Simulation summary

K2BiSbS2Se2 [Cm] by TM (remark: doubtful: it includes the strain energy of another functional's geometry) → formation energy -0.8 eV per atom
Sc2TeSe [R-3m] by HSE06 (remark: doubtful: it includes the strain energy of another functional's geometry) → formation energy -1.5 eV per atom